Calculated properties

When the Zr–S complex (Zr(Si)–S(O)) in α-quartz SiO2 (net spin 0 μB at charge +2 and 1 μB at charge +1, in a metastable form at charge +2) is calculated with HSE06 (remark: it has rearranged away from the named sites; a lower electronic state was found; one vibration describes it poorly; such barriers missed their lab check, and real ones can be far lower), the electron capture barrier from Marcus theory (initial charge state +2) is 1.41 eV, the classical hole capture barrier at charge +1 from the configuration coordinate diagram is 0.44 eV and the Marcus hole-capture barrier, q = +1 is 0.32 eV.

We ran DD-r2SCAN on a N-for-O substitution in hexagonal La2O3 in P-3m1, No. 164 (net spin 2 μB at charge +3 and 1 μB at charge +2) (remark: one charge is never the lowest (negative U); such barriers missed their lab check, and real ones can be far lower) and found that its electron capture barrier from Marcus theory (initial charge state +3) is 1.27 eV.

We ran HISS on the Li–Au complex (Li(i)–Au(Si)) in diamond cubic Si in Fd-3m, No. 227 (net spin 3 μB at charge +1 and 2 μB at charge 0) (remark: the spin is unsure; such barriers missed their lab check, and real ones can be far lower) and found that its electron capture barrier from Marcus theory (initial charge state +1) is 1.85 eV and its Marcus hole-capture barrier, q = 0 is 0.17 eV.

When the vacancy–F complex (V(C)–F(C)) in 4H-SiC (on the quasi-cubic site of C and the quasi-cubic site of C, net spin 0 μB at charge +3 and 1 μB at charge +2, in a metastable form at charge +3) is calculated with DD-r2SCAN (remark: such barriers missed their lab check, and real ones can be far lower), the electron capture barrier from Marcus theory (initial charge state +3) is 1.62 eV, the classical hole capture barrier at charge +2 from the configuration coordinate diagram is 0.13 eV and the Marcus hole-capture barrier, q = +2 is 0.08 eV.

When O on As's site next to a vacancy of As in zinc-blende GaAs in F-43m (net spin 1 μB at charge +1 and 0 μB at charge 0, in a metastable form at charge +1) is calculated with DD-r2SCAN (remark: one charge is never the lowest (negative U); other motions may carry the capture; one vibration describes it poorly; from an extrapolated curve; such barriers missed their lab check, and real ones can be far lower), the electron capture barrier from Marcus theory (initial charge state +1) is 0.20 eV.